Task: estimate the HSE06 result for Zr2Nb2Cr6CoNi in P2/m.
Answer: ΔH_f 0.61 eV per atom

Task: estimate the HSE06 result for ZrGa₂F₈ in C2/m.
Answer: calculated min. direct gap 5.340 eV and reciprocal of the direction-averaged inverse hole effective mass 1.619 mₑ

Q: What does rev-vdW-DF2 give for manganese trichloride in R3̄?
A: The volume is 22.5 Å³ per atom.

Q: What does LDA give for Fe₂Rh₃Ge in P3̄m1?
A: The calculated E_gap is 0.00 eV.